Calculated properties

Within PET-OMat-S (machine-learned potential), LaFeIrSi2 (space group F222) (F222 order) is found to have a transverse speed of sound in a polycrystal of 3.151 km/s and an elastic Debye temperature of 403.1 K. GeO8SiTi2 (space group I-4m2, tetragonal) was studied in PBEsol, where its transverse speed of sound in a polycrystal equals 4.527 km/s and its elastic Debye temperature equals 699.0 K. ZrCo7 (space group P-6m2) (on the lattice of TiCo7) was studied in r2SCAN, where its transverse speed of sound in a polycrystal equals 1.650 km/s and its elastic Debye temperature equals 250.7 K. Co7SnAl4 (space group P-3m1) was studied in PBEsol, where its transverse speed of sound in a polycrystal equals 3.066 km/s and its elastic Debye temperature equals 446.9 K. VFeNi4 intermetallic (space group Cmmm, orthorhombic) (lattice parameters set to VFePd4 values) was studied in PBEsol (remark: doubtful), where its transverse speed of sound in a polycrystal equals 2.431 km/s and its elastic Debye temperature equals 330.2 K. Within r2SCAN, CoMoIrRh (space group Pmmm) is found to have a transverse speed of sound in a polycrystal of 3.451 km/s and an elastic Debye temperature of 482.3 K. ClHgI3In2Pb (space group P-1, triclinic) (47% unlike-species pairs, P1 ordering) was studied in MACE-MPA-0 (machine-learned potential), where its transverse speed of sound in a polycrystal equals 0.948 km/s and its elastic Debye temperature equals 92.14 K. Co2PdSe4 (space group P1) (P1 order) was studied in MACE-MPA-0 (machine-learned potential), where its transverse speed of sound in a polycrystal equals 1.912 km/s and its elastic Debye temperature equals 244.8 K. Co2Pt7 (space group P-31m) was studied in PBEsol, where its transverse speed of sound in a polycrystal equals 2.311 km/s and its elastic Debye temperature equals 318.4 K. Cu2AlGaSSe3 (space group P1) was studied in PBEsol, where its transverse speed of sound in a polycrystal equals 2.522 km/s and its elastic Debye temperature equals 306.8 K. Within r2SCAN, NbAg2 (space group Immm) (on the lattice of NbPt2) is found to have a transverse speed of sound in a polycrystal of 2.341 km/s and an elastic Debye temperature of 313.1 K. Cd3Mg2SSe4 (space group Imm2, orthorhombic) was studied in PBEsol, where its transverse speed of sound in a polycrystal equals 1.838 km/s and its elastic Debye temperature equals 206.4 K. Within PET-OMat-S (machine-learned potential), Cd2HgZnSe4 (space group Imm2) is found to have a transverse speed of sound in a polycrystal of 1.703 km/s and an elastic Debye temperature of 186.2 K. Sc2Ag2Cu2CdIn (space group P-4m2) was studied in r2SCAN (remark: doubtful), where its transverse speed of sound in a polycrystal equals 2.114 km/s and its elastic Debye temperature equals 271.7 K. Within PBEsol, S7Si2Y2 (space group C2/m, monoclinic) is found to have a transverse speed of sound in a polycrystal of 2.741 km/s and an elastic Debye temperature of 317.7 K. Within r2SCAN, V2MnIr9 intermetallic (space group P4/mmm, tetragonal) (remark: not the ground state) is found to have a transverse speed of sound in a polycrystal of 3.317 km/s and an elastic Debye temperature of 455.4 K. Within SevenNet-0 (machine-learned potential), Bi4CaCs4Mg2Sr (space group Ama2, orthorhombic) (remark: doubtful: it relaxed to a cell whose proportions differ from the given one's by over 8%) is found to have a transverse speed of sound in a polycrystal of 1.276 km/s and an elastic Debye temperature of 119.8 K. Within PET-MAD-S 1.6+D3(BJ) (machine-learned potential), BaCaPbSe4Sr (space group P-1, triclinic) (chemically ordered, P-1) is found to have a transverse speed of sound in a polycrystal of 2.334 km/s and an elastic Debye temperature of 247.7 K. strontium iron oxide (SrFe2O4) (space group Imma, orthorhombic) was studied in HSE06, where its transverse speed of sound in a polycrystal equals 3.564 km/s and its elastic Debye temperature equals 508.7 K. Within PBEsol, Al4As3Sb (space group P-4m2) is found to have a transverse speed of sound in a polycrystal of 3.051 km/s and an elastic Debye temperature of 348.5 K. Ag3TeSe4 (space group C2/m) was studied in PET-OMAD-S (machine-learned potential), where its transverse speed of sound in a polycrystal equals 1.561 km/s and its elastic Debye temperature equals 188.2 K. Within PBEsol, F2H4K3Rb3 (space group C2, monoclinic) is found to have a transverse speed of sound in a polycrystal of 2.135 km/s and an elastic Debye temperature of 249.0 K. Within PET-OMat-S (machine-learned potential), Sr4PdCuZn2 intermetallic (space group P-6, hexagonal) is found to have a transverse speed of sound in a polycrystal of 1.992 km/s and an elastic Debye temperature of 202.8 K. V2Cu intermetallic (space group Fmmm, orthorhombic) was studied in SG4, where its transverse speed of sound in a polycrystal equals 2.803 km/s and its elastic Debye temperature equals 405.1 K. chromium gallium fluoride (CrGaF6) (space group P3, trigonal) was studied in MACE-MPA-0 (machine-learned potential), where its transverse speed of sound in a polycrystal equals 3.506 km/s and its elastic Debye temperature equals 485.7 K. Within PET-OMAD-S (machine-learned potential), Sc2Pd4ZnIn intermetallic (space group C2, monoclinic) is found to have a transverse speed of sound in a polycrystal of 1.837 km/s and an elastic Debye temperature of 244.2 K. Cd6SSe2Te3 (space group Pmm2, orthorhombic) was studied in r2SCAN, where its transverse speed of sound in a polycrystal equals 1.632 km/s and its elastic Debye temperature equals 173.5 K. Within PBEsol, Mg8SeTe7 (space group Pmm2, orthorhombic) is found to have a transverse speed of sound in a polycrystal of 1.789 km/s and an elastic Debye temperature of 188.0 K. Br5Ca4Sb (space group C2/m, monoclinic) was studied in PBEsol, where its transverse speed of sound in a polycrystal equals 1.751 km/s and its elastic Debye temperature equals 181.5 K. iridium nitride (Ir4N) (space group Pm-3m, cubic) was studied in PBEsol (remark: doubtful: two programs disagree under PBEsol), where its transverse speed of sound in a polycrystal equals 1.942 km/s and its elastic Debye temperature equals 277.5 K. Al6As5Sb (space group R3, rhombohedral) was studied in PBEsol, where its transverse speed of sound in a polycrystal equals 3.067 km/s and its elastic Debye temperature equals 353.1 K. Within r2SCAN, MnFeCoNi5 intermetallic (space group Amm2, orthorhombic) is found to have a transverse speed of sound in a polycrystal of 3.166 km/s and an elastic Debye temperature of 472.9 K.